{"formula": "parallel bilayer of SnSe2 sliding from AbC AbC to AbC BcA stacking", "case": "stacking listed bottom to top, anions in uppercase", "xc": "r2SCAN+rVV10", "remark": "not checked against measurements", "interlayer binding energy (in AbC AbC stacking) [meV/Å²]": 16.28, "sliding barrier (out of AbC AbC stacking) [meV per unit cell]": 26.77, "sliding barrier per area (out of AbC AbC stacking) [meV/Å²]": 2.123, "sliding barrier (out of AbC BcA stacking) [meV per unit cell]": 8.18, "peak interlayer shear stress (out of AbC AbC stacking) [MPa]": 412}
{"formula": "uncovered (110) face of molybdenum", "case": "surface Mo atom (bonded to 10 Mo, and to Cl of the adsorbate; 0.1 Å above the adsorbate-free surface's top heavy atom) beside intact adsorbed SiMe3Cl, surface coverage 0.89 nm⁻²", "xc": "r2SCAN+rVV10", "remark": "at best metastable, as a reacted form is lower", "shortest Mo-Mo bond distance [Å]": 2.72, "Mo-Mo bond length (max) [Å]": 3.17, "Mo–Cl(ads) bond length [Å]": 2.65}
{"formula": "Ru2Al3", "sg": "#139", "case": "O interstitial defect (O_i), in equilibrium with H2O and H2 at 1 bar each, compound phases excluded", "xc": "r2SCAN meta-GGA", "remark": "not checked against measurements", "log10 of the oxygen solubility (atoms per host atom) at 100 °C": -17.3, "log10 of the oxygen solubility (atoms per host atom) at 400 °C": -10.4, "log10 of the oxygen solubility (atoms per host atom) at 800 °C": -7.1}
{"formula": "a (100) superlattice of rutile TiO2 and ZrO2", "case": "1 and 3 cation planes in turn, stress-free, space group P2, the ideal rutile cell's axes", "xc": "DFT (PBEsol)", "remark": "not checked against measurements; the cell is polar, so this may be a frozen ferroelectric's response; undoped rutile TiO2 comes out much too soft", "polarization estimated from nominal ionic charges [μC/cm2]": 14.1}
{"formula": "junction of two fcc Cu(111) electrodes with 7.5 Cl atoms per nm² between them", "case": "stack given from the bottom upwards, close-packed rows parallel, two leads in alignment", "xc": "r2SCAN meta-GGA", "remark": "an idealized interface", "mean Bader partial charge of Cl in the interlayer [e]": -0.59, "shortest Cl-Cu contact [Å]": 2.40}
{"formula": "diamond cubic silicon", "sg": "#227", "case": "Zr interstitial defect (Zr_i), charge +2, spin 1, about C3v symmetry, nucleus: Si with 4 Si at 2.35 to 2.36 Å, 4.54 Å from the atom with the most spin, mean of 6 alike", "xc": "DD-PBE0 on HSE06 geometries", "integrated spin magnetization in the atom's Voronoi volume [electrons]": 0.009}
{"formula": "β-silicon nitride", "sg": "#176", "case": "pair made of a vacant N site and a H interstitial defect (Va_N–H_i), charge +1, spin 1/2, on the N site with 3 Si at a mean 1.73 Å, about Cs symmetry, nucleus: Si with 3 N at 1.71 to 1.73 Å, with the most spin", "xc": "r2SCAN on HSE06 geometries", "remark": "this charge is never the stable one; the isotropic part lacks core polarization", "isotropic HFCC of ²⁹Si [MHz]": -359, "²⁹Si dipolar hyperfine coupling T (A∥ = a_iso + 2T) [MHz]": -26.5}
{"formula": "otherwise H-terminated Ge(001)-(2×1)", "case": "reaction BH3(g) → BH2* + H* (dissociative adsorption) at the two atoms of one dimer (bare Ge and bare Ge), 2.56 nm² supercell", "xc": "HSE06-D3(BJ)//r2SCAN+rVV10 with a ωB97M-V cluster correction", "remark": "not checked against measurements; other bonds change too", "ΔE_rxn from the separated reactants to the product [eV]": -1.63}
{"formula": "gaseous SiCl3(NHMe)", "case": "name: trichloro(methylamino)silane", "xc": "B2GP-PLYP-D3(BJ)//ωB97X-D3(BJ)", "remark": "not checked against measurements", "vertical ionization energy [eV]": 9.81, "adiabatic ionisation energy [eV]": 9.16, "electron affinity E(optimized neutral) − E(optimized anion) [eV]": 0.25, "vertical electron detachment energy of the anion [eV]": 2.47}
{"formula": "the reaction CH3N* → CH2N* + H* on Mo/N-terminated β-Mo2N(001)", "xc": "rev-vdW-DF2", "remark": "this method missed its lab check", "reaction barrier measured from the adsorbed reactant [eV]": 0.46}
{"formula": "the gas-phase dissociative electron attachment e⁻ + Hf(OMe)4(NCMe) → Hf(OMe)3(NCMe) + OCH3⁻", "case": "NCMe: acetonitrile", "xc": "B2GP-PLYP-D3(BJ)//ωB97X-D3(BJ)", "remark": "not checked against measurements", "thermochemical reaction threshold ΔE(0 K) [eV]": 2.88}
{"formula": "monoclinic hafnium dioxide", "sg": "#14", "case": "Mo interstitial defect (Mo_i), charge +1, spin 1/2, about C1 symmetry, nucleus: Hf with 7 O at 2.04 to 2.26 Å, 4.93 Å from the atom with the most spin", "xc": "PBEsol on HSE06 geometries", "remark": "hardly checked against measurements for such a metal; the isotropic part lacks core polarization", "¹⁷⁷Hf Fermi contact hyperfine interaction [MHz]": 18.2, "axial part (A∥ − A_iso)/2 of the ¹⁷⁷Hf hyperfine tensor [MHz]": 1.11}
{"formula": "IGZO", "sg": "#10", "case": "pair made of antisite Ga on the Zn sublattice and a vacant Zn site (GaZn–VZn), Ga and Zn ordered in rows, charge 0, spin 1/2, about Cs symmetry, nucleus: O with 1 Zn at 2.02 Å and 3 In at 2.15 to 2.19 Å, 2.71 Å from the atom with the most spin", "xc": "HSE06 hybrid DFT", "remark": "this charge is never the stable one; the sign means little, as η is near 1", "eQV_zz/h at the ¹⁷O nucleus [MHz]": 1.01, "asymmetry parameter η": 0.92}
{"formula": "bare (100) facet of MgO", "case": "ligand transfer O* + NbF5 → O-NbF4* + F*, which hands F to a top Mg atom (originally bonded to 5 O), 1.41 nm² supercell", "xc": "ωB97M-V//r2SCAN+rVV10", "remark": "not checked against measurements; a higher saddle may lie on the way; a lower path may exist; the saddle may be that of another motion", "intrinsic activation energy (relative to the adsorbed reactant) [eV]": 2.77, "TS energy relative to separated reactants [eV]": -0.37, "barrier height for the reverse reaction [eV]": 0.09}
{"formula": "amorphous phase of In-Ga-Zn-O with 1:1:2 cation stoichiometry", "case": "Ga atom (neighbours O at 1.81, 1.88 and 1.88 Å; H at 1.56 Å; nearest metal Zn at 2.71 Å; 1.56 Å from the defect) at interstitial H (charge -1; as H on metal; nearest metals Ga at 1.6 Å, Zn at 1.9 Å, Zn at 2.3 Å, In at 3.0 Å and Zn at 3.2 Å)", "xc": "r2SCAN ΔSCF", "remark": "not checked against measurements; a learned potential made the glass; usually not the lowest form at this charge; includes a lasting rearrangement of the glass; without the cell's charged background, about 0.2 eV higher per unit of positive charge", "Ga 2p core-level binding energy shift relative to the Ga average in the defect-free film [eV]": 0.22}
{"formula": "model 2 of the a-SiO2/a-InGaZnO4 interface with a nearby oxygen vacancy", "case": "1.8 Å into the amorphous SiO2 from interface 1, total charge 0, reaction: Si-Si + H2O → Si-OH + H-Si", "xc": "HISS", "remark": "one path at one site in one model; the bonds that change differ from those named; may include a change elsewhere in the stack; more than one step, with one saddle converged; not checked against measurements", "transition-state energy relative to the isolated neutral site and gas-phase H2O [eV]": 0.20}
{"formula": "H2O(ads) → OH(ads) + H(ads) on the Rh(211) surface", "xc": "rev-vdW-DF2", "remark": "this method missed its lab check", "reaction barrier measured from the adsorbed reactant [eV]": 0.64, "TS energy vs. gas-phase reactant [eV]": -0.01}
{"formula": "a bilayer of α-In2Se3 (fourfold side up) on α-In2Se3 (fourfold side down) sliding from AbBcA BaCcB to AbBcA CbAaC stacking", "case": "at +4% biaxial strain, sites lettered from the bottom, anions in capitals", "xc": "optB86b-vdW", "remark": "not checked against measurements; rough, as the gap is nearly or fully closed; sensitive to the choice of valence shells; a change to the β form may be easier than sliding", "potential energy barrier for sliding one layer over the other [meV per unit cell]": 31.75, "area-normalised energy barrier to interlayer sliding [meV/Å^2]": 2.069}
{"formula": "c-boron phosphide", "case": "B-site Y (YB), neutral, Y relaxed off-center", "xc": "r2SCAN meta-GGA", "minimum principal value of the onsite force-constant tensor Φ_ii of the yttrium atom [eV/Å²]": 9.4, "intermediate principal value of the onsite force-constant tensor Φ_ii of the yttrium atom [eV/Å²]": 25.7, "on-site force constant of Y along the stiffest direction [eV/Å²]": 25.7}
{"formula": "regular homopolar Si-Si bond near the Si4O5N2/Si(001) interface", "case": "1.0 Å into the Si from interface 1, total charge 0, reaction: Si-Si + H2 → Si-H + H-Si", "xc": "RPBE + transition-state theory with a kT/h prefactor", "remark": "one path at one site in one model; not checked against measurements", "base-10 logarithm of the zero-point-corrected forward rate in s⁻¹ at 125 °C": -15.2, "base-10 logarithm of the zero-point-corrected forward rate in s⁻¹ at 400 °C": -3.5, "base-10 logarithm of the reverse rate constant (s⁻¹) including zero-point energy at 125 °C": -5.5, "base-10 logarithm of the reverse rate constant (s⁻¹) including zero-point energy at 400 °C": 2.3}
{"formula": "wurtzite Al0.67Sc0.33N with Mg on 4.17% of the cation sites and Si on 4.17% of the cation sites", "case": "stress-free, one quasi-random Al28Sc16Si2Mg2N48 cell", "xc": "r2SCAN+rVV10", "volume per cation site [Å3]": 23.09, "c/a lattice parameter ratio": 1.535, "average internal structural parameter u": 0.3941}
{"formula": "3C-silicon carbide", "sg": "#216", "case": "C-site N (NC)", "xc": "DD-RSH-CAM", "remark": "a further charge may be stable; this method missed its lab check", "highest stable charge q [e]": 1, "minimum stable charge q_min [e]": 0.00}
{"formula": "gas-phase reaction Al(OMe)3 + NH3 → Al(NH2)(OMe)2 + MeOH", "xc": "CCSD(T)//PBE0-D3(BJ)", "remark": "not checked against measurements", "298 K reaction enthalpy [kJ/mol]": 43.8}
{"formula": "HZO", "sg": "#7", "case": "Hf-site Mg (MgHf), polar orthorhombic phase, Hf and Zr in alternate (001) planes, charge -1, spin 1/2, about C1 symmetry, nucleus: Zr with 7 O at 2.01 to 2.28 Å, 2.28 Å from the atom with the most spin", "xc": "DD-PBE0 on HSE06 geometries", "quadrupole interaction constant eQV_zz/h for zirconium-91 [MHz]": -35.2, "integrated spin magnetization in the atom's Voronoi volume [electrons]": -0.010}